Simulation summary

compound; space group; functional; result
Sn2GeF8; C2/m, no. 12; r2SCAN+rVV10; "Δa/a (%) per 1% ΔV/V 0.23; percentage b-axis strain at 1% volumetric strain 0.07; % change in c per 1% change in cell volume 0.71"
AgCu2SbS4; I-42m, no. 121; r2SCAN; "Δa/a (%) per 1% ΔV/V 0.33; % change in c per 1% change in cell volume 0.34"
Cs2Pt3Se4; Fmmm, no. 69; r2SCAN+rVV10; "Δa/a (%) per 1% ΔV/V 0.18; percentage b-axis strain at 1% volumetric strain 0.08; % change in c per 1% change in cell volume 0.74"
Zn3MoN4; Pmn21; r2SCAN; "Δa/a (%) per 1% ΔV/V 0.34; percentage b-axis strain at 1% volumetric strain 0.34; % change in c per 1% change in cell volume 0.32"